Q: What does optB88-vdW//r²SCAN+rVV10 give for MoCl5 adsorbed on a full inhibitor layer of aniline (bound by aniline + OH* → C6H6N* + H2O; 4.6 per nm²) on monoclinic HfO$_2$(-111) hydroxylated to 2.3 OH/nm² at terminal sites and 2.3 OH/nm² at bridging sites (simulation cell cross-section 1.31 nm²) (remark: not checked against measurements)?
A: The adsorption energy for molecular (undissociated) adsorption, negative if favourable is -0.75 eV.